Simulation summary

[r²SCAN+rVV10] bare TiN(100), reaction MoCl5 → MoCl4* + Cl* at a full inhibitor layer of octylphosphonic acid (bound by OctPO3H2 → PC8H18O3* + ½ H2; 5.0 per nm²), 1.78 nm² cell (remark: not checked against measurements; a product has no bond to the surface, and might desorb): E(adsorbed products) − E(separated reactants) = -2.18 eV
[rev-vdW-DF2//r²SCAN+rVV10] amorphous SiO2 with 4.1 OH per nm², reaction O-[C3H9Si]* + Cu(dmap)2 → O-Cu(dmap)* + [C3H9Si]dmap (Cu(dmap)2 = bis(1-dimethylamino-2-propoxo)copper) at a full inhibitor layer of (dimethylamino)trimethylsilane (bound by SiMe3(NMe2) + H* → SiC3H9* + C2H7N; 2.8 per nm²), less one molecule per cell,, 1.45 nm² cell (remark: not checked against measurements; one patch of a glass that a learned potential made; the slab has a lower form): E(adsorbed products) − E(separated reactants) = 0.35 eV, energy of the separated products relative to the separated reactants = 0.72 eV
[ωB97M-V//r²SCAN+rVV10] amorphous HfO2 at an OH density of 6.7 per nm² on which Ru(cymene)(chd) has bound as O-Ru(cymene)(chd·H)* by taking H from a surface O-H*, reaction Ru(cymene)(chd·H)* + H2 → Ru(chd·H)(H2)* + cymene (with the co-reactant's H-H bond parted), A = 1.19 nm² per cell (remark: not checked against measurements; a structure isn't fully relaxed; one patch of a glass that a learned potential made): E(adsorbed products) − E(separated reactants) = 0.23 eV, energy of the separated products relative to the separated reactants = 1.10 eV, overall reaction energy, separated reactants to separated products (annealed surface) = 0.51 eV, energy of desorption of the volatile product = 0.87 eV
[optB88-vdW//r²SCAN+rVV10] amorphous Al2O3 slab terminated by 7.2 F per nm², reaction [C6H6N]H* + Hf(NMe2)4 → [C6H6N]Hf(NMe2)3* + HNMe2 (Hf(NMe2)4 = tetrakis(dimethylamido)hafnium) at a full inhibitor layer of aniline (bound by aniline → aniline*; 0.9 per nm²), A = 1.11 nm² per cell (remark: not checked against measurements; one patch of a glass that a learned potential made; the slab has a lower form): E(adsorbed products) − E(separated reactants) = -1.73 eV, energy of the separated products relative to the separated reactants = -0.73 eV
[HSE06-D3(BJ)//r²SCAN+rVV10] amorphous MoO3 with 4.1 × 10¹⁴ OH/cm² (model of Mo native oxide), reaction [C6H5N]H* + Ru(EtCp)2 → [C6H5N]Ru(EtCp)* + EtCpH (Ru(EtCp)2 = bis(ethylcyclopentadienyl)ruthenium) at a full inhibitor layer of aniline (bound by aniline + OH* → C6H6N* + H2O; 2.7 per nm²), less one molecule per cell,, A = 1.46 nm² per cell (remark: not checked against measurements; one patch of a glass that a learned potential made; other bonds change too): energy of the separated products relative to the separated reactants = -0.11 eV
[r²SCAN+rVV10] clean (111) surface of copper, reaction [C6H6N]* + HfCp(OMe)3 → OMe* + [C6H6N]Hf(C5H5)(OMe)2 (HfCp(OMe)3 = (cyclopentadienyl)trimethoxohafnium) at a full inhibitor layer of aniline (bound by aniline → C6H6N* + ½ H2; 5.4 per nm²), A = 1.48 nm² per cell (remark: not checked against measurements; a surface atom is drawn up, over an unknown barrier): energy of the separated products relative to the separated reactants = 2.43 eV
[r²SCAN+rVV10] bare W(110), reaction [C4H9O3P]H* + MoF6 → [C4H9O3P]MoF5* + HF at a full inhibitor layer of butylphosphonic acid (bound by BuPO3H2 → PC4H10O3* + ½ H2; 5.4 per nm²), less one molecule per cell,, 1.48 nm² cell (remark: not checked against measurements; the reference layer relaxed to a lower form): energy of the separated products relative to the separated reactants = -3.09 eV
[r²SCAN+rVV10] Si0.5Ge0.5(100) terminated with OH on the Si atom and H on the Ge atom of every dimer, on alternate sides of the row, reaction Ge-H* + Ru(tmm)(CO)3 → Ge-Ru(CO)3(tmm·H)* (Ru(tmm)(CO)3 = tricarbonyl(trimethylenemethane)ruthenium) at a full inhibitor layer of (dimethylamino)trimethylsilane (bound by SiMe3(NMe2) + H* → SiC3H9* + C2H7N; 3.3 per nm²), less one molecule per cell,, A = 1.22 nm² per cell (remark: not checked against measurements; one random arrangement of the alloy): E(adsorbed products) − E(separated reactants) = 0.72 eV
[rev-vdW-DF2//r²SCAN+rVV10] amorphous WO3 with 4.1 OH per nm² (a model of tungsten's native oxide), carrying the product of O-H* + Ru(EtCp)(NC4H4) → O-Ru(EtCp)* + pyrrole, reaction Ru(EtCp)* + H2 → RuH* + EtCpH, A = 1.46 nm² per cell (remark: not checked against measurements; one patch of a glass that a learned potential made; the reference surface relaxed to a lower form): E(adsorbed products) − E(separated reactants) = 0.28 eV, overall reaction energy, separated reactants to separated products (annealed surface) = 2.61 eV
[rev-vdW-DF2//r²SCAN+rVV10] a-Si3N4 slab terminated by NH2 (4.3 nm⁻²) and NH (4.3 nm⁻²), reaction N-H* + Ir(MeCp)(chd) → N-Ir(MeCp)(chd·H)* (Ir(MeCp)(chd) = (1,3-cyclohexadiene)(methylcyclopentadienyl)iridium), A = 1.16 nm² per cell (remark: not checked against measurements; its edge-sharing tetrahedra may be unusually reactive; one patch of a glass that a learned potential made; the slab has a lower form): reaction energy before product desorption, relative to the separated reactants, with the surface annealed = 0.13 eV
[HSE06-D3(BJ)//r²SCAN+rVV10] 2×1-reconstructed Ge(100) with both atoms of each dimer terminated by one H apiece, reaction Ge-H* + MoOCl4 → Ge-Cl* + MoHOCl3, A = 1.28 nm² per cell (remark: not checked against measurements): E(adsorbed products) − E(separated reactants) = -0.84 eV, energy of the separated products relative to the separated reactants = -0.28 eV, energy of desorption of the volatile product = 0.57 eV
[HSE06-D3(BJ)//r²SCAN+rVV10] hydroxyl-covered hexagonal La2O3(0001) (OH coverage 10.0 nm⁻²), reaction MoO2Cl2 → MoO2Cl* + Cl* at a full inhibitor layer of butanethiol (bound by BuSH + OH* → C4H9S* + H2O; 5.8 per nm²), less one molecule per cell,, A = 1.20 nm² per cell (remark: not checked against measurements; in the adsorbed product the ligand only bridges to the surface; the slab has a lower form; the surface has many forms, and lower ones may exist): E(adsorbed products) − E(separated reactants) = -1.06 eV
[HSE06-D3(BJ)//r²SCAN+rVV10] hydroxylated m-ZrO2(-111) slab carrying 4.5 bridging OH per nm², reaction Ru(cymene)(chd) → Ru(cymene)* + chd (Ru(cymene)(chd) = (1,3-cyclohexadiene)(p-cymene)ruthenium), A = 1.33 nm² per cell (remark: not checked against measurements; other bonds change too): E(adsorbed products) − E(separated reactants) = -0.06 eV, energy of the separated products relative to the separated reactants = 0.70 eV, energy of desorption of the volatile product = 0.77 eV
[optB88-vdW//r²SCAN+rVV10] H-terminated Si(110) (one H per top-layer Si atom), reaction Si-H* + Si3H8 → Si-SiH3* + SiH3(SiH3), A = 1.25 nm² per cell (remark: not checked against measurements): E(adsorbed products) − E(separated reactants) = -0.47 eV, energy of the separated products relative to the separated reactants = -0.19 eV, energy of desorption of the volatile product = 0.28 eV
[rev-vdW-DF2//r²SCAN+rVV10] clean (0001) surface of ruthenium, reaction [C6H5FN]* + Ru(tmm)(CO)3 → [C6H5FN]Ru(tmm)(CO)2* + CO (Ru(tmm)(CO)3 = tricarbonyl(trimethylenemethane)ruthenium) at a full inhibitor layer of FC6H4NH2 (bound by FC6H4NH2 → C6H5NF* + ½ H2; 2.5 per nm²), less one molecule per cell,, A = 1.57 nm² per cell (remark: not checked against measurements): E(adsorbed products) − E(separated reactants) = -0.91 eV, energy of the separated products relative to the separated reactants = 0.85 eV
[r²SCAN+rVV10] amorphous-like RuO2 layer on Ru(0001) with 3.8 surface OH per nm² (modelling Ru's native oxide), reaction O-H* + HfCp(OMe)3 → O-Hf(OMe)3* + CpH (HfCp(OMe)3 = (cyclopentadienyl)trimethoxohafnium), A = 1.57 nm² per cell (remark: not checked against measurements; one patch of a glass that a learned potential made; other bonds change too): energy of the separated products relative to the separated reactants = -0.32 eV, energy of desorption of the volatile product = 0.87 eV